DFT results

Crystal  Symmetry  System  measured  Functional  Remark  Static dielectric constant ε_0
Mg2SSe  P-4m2  +1.6% uniaxial strain along [001]  -  DFT (PBEsol)  -  7.0
ordered Sn0.5Si0.5C  P63mc  -  -  DFT (PBE)  -  12.2
Sc2InGaO6  P-3m1  +0.75% [0001] uniaxial strain  -  DFT (PBE)  -  31.8
CdZn2SSe2  P3m1  -  -  DFT (PBEsol)  doubtful  10.3
cubic SrF2  Fm-3m  +1% biaxial strain in the (110) plane  unstrained SrF2 (Fm-3m): static permittivity 6.5 (300 K, at 500 Hz-100 GHz)  DFT (PBE)  -  8.1
ordered GaP0.5As0.5  P-4m2  -0.5% (100) biaxial strain  -  DFT (PBEsol)  doubtful  13.9
SnSi3C4  P-43m  -  -  r2SCAN meta-GGA  -  10.9
In2Te5  I4/m  -  -  DFT (PBE)  -  21.8
γ-P3N5  Imm2  -1.2% biaxial strain in the (001) plane  P3N5 (amorphous): static permittivity 4.4 (film, 298 K, plasma-deposited, independent of frequency)  DFT (PBEsol)  -  10.2
ordered Hf0.5Zr0.5O2  P-4m2  -2.25% (001) biaxial strain  Hf0.5Zr0.5O2 (alloy, mixed orthorhombic/tetragonal): static permittivity 36 (298 K, 10 nm ALD film, oxygen-rich (10 s ozone dose), 1 kHz, zero bias, small-signal capacitance)  DFT (PBE)  doubtful  49.8
Y2ScAlN4  R-3m  -  -  DFT (PBE)  -  52.9
Mg2ZnO3  P-3m1  -  -  DFT-LDA  -  12.9